First-principles data

When VSCl in C2/m, No. 12 is calculated with r2SCAN+rVV10, the density is 3.28 g/cm3, the decomposition energy (negative if stable) is 0 meV per atom and the energy of cohesion is 4.56 eV/atom.
We ran r2SCAN+rVV10 on GaAgTeSe in Cc, No. 9 and found that its density is 5.86 g/cm3, its decomposition energy (negative if stable) is 12 meV per atom and its energy of cohesion is 3.25 eV/atom.
When NdGeF in Cmcm, No. 63 is calculated with DFT (r2SCAN), the density is 6.98 g/cm3, the decomposition energy (negative if stable) is 31 meV per atom and the electronic density of states at the Fermi level N(EF) is 0.18 per eV per atom.
When Al6Fe5 in Immm, No. 71 is calculated with r2SCAN+rVV10, the density is 5.05 g/cm3, the decomposition energy (negative if stable) is 48 meV per atom, the energy of cohesion is 4.47 eV/atom and the electronic density of states at the Fermi level N(EF) is 0.40 per eV per atom.